r2SCAN molecular dynamics predicts that a primary Al recoil in AlN (P63mc, hexagonal) (wurtzite lattice, 4 N nearest neighbours, simulation cell of 192 atoms at 0 K, initial velocity at roughly 3° to [0001] and 3° to the direction towards a bonded neighbour, along a line passing 0.1 Å from the N atom 1.9 Å in front) (remark: not checked against measurements; from the kinematics of one head-on collision with a free atom) has an E_min of H ions to transfer Ed (any surviving defect) of 735 eV, an E_min of He ions to transfer Ed (any surviving defect) of 227 eV, an E_min of B ions to transfer Ed (any surviving defect) of 125 eV, an E_min of F ions to transfer Ed (any surviving defect) of 105 eV, an E_min of Ar ions to transfer Ed (any surviving defect) of 106 eV and an E_min of As ions to transfer Ed (any surviving defect) of 131 eV.

r2SCAN molecular dynamics gives a primary Te recoil in Sb2Te3 (tetradymite, CN = 3 (Sb), 140-atom cell, T = 0 K, r2SCAN+rVV10 cell parameters, knock-on direction ≈3° off [10-10] and 64° off the line to a bonded neighbour, straight path missing the Sb atom 4.9 Å ahead by 1.8 Å) (remark: not checked against measurements; from the kinematics of one head-on collision with a free atom) an E_min of H ions to transfer Ed (any surviving defect) of 255 eV, an E_min of He ions to transfer Ed (any surviving defect) of 67.2 eV, an E_min of B ions to transfer Ed (any surviving defect) of 27.5 eV, an E_min of F ions to transfer Ed (any surviving defect) of 17.6 eV, an E_min of Ar ions to transfer Ed (any surviving defect) of 10.9 eV and an E_min of As ions to transfer Ed (any surviving defect) of 8.51 eV.